DFT results

orthorhombic Ag<sub>2</sub>SiSe<sub>3</sub> in Cmc2<sub>1</sub>, no. 36 / SCAN / electron effective mass m*: 0.14 m_0
triclinic AlGaP<sub>2</sub>Te<sub>4</sub>Se<sub>4</sub> in P1, no. 1 / DFT-HSE06 / electron effective mass m*: 0.61 m_0
Ca2YSbO6 in Fm-3m / G0W0+BSE / R(589 nm): 10.46 % / real part of the complex refractive index at 589 nm: 1.956
rock-salt NaCl, (110) plane strained biaxially by +0.75% / DFT-r2SCAN / hole eff. mass (directional harmonic avg.): 1.372 m_0 / strain energy per atom: 0.083 meV per atom / mean in-plane normal stress in the tension-positive convention: 0.273 GPa
BeO in P42/mnm, -1% biaxial strain in the (001) plane / DFT-PBEsol / unit cell dimension a: 4.568 Å / unit-cell parameter c: 2.705 Å / crystal density: 2.944 g/cm³ / mean distance to the closest neighbouring atom: 1.614 Å / minimum first-shell distance around Be: 1.614 Å / longest Be–neighbour distance in the first coordination sphere: 1.662 Å [measured: unstrained BeO (beta, tetragonal, P42/mnm): density = 2.69 g/cm³; unstrained BeO (β, P42/mnm): a = 4.75, c = 2.74 Å]
orthorhombic RbNiVO<sub>4</sub> in Pnma, no. 62 / PBE+U / largest on-site spin moment: 1.770 Bohr magnetons
TaRu3 in I4/mmm, on the lattice of TaAl3 / DFT (LDA) / DOS within ~0.2 eV of E<sub>F</sub>: 1.256 states/eV per atom / mean Fermi velocity ⟨v<sub>F</sub>⟩: 3.634 10⁵ m/s
rhombohedral KHfTe<sub>2</sub> in R3m, no. 160 / DFT-r2SCAN / formation energy: -1.04 eV per atom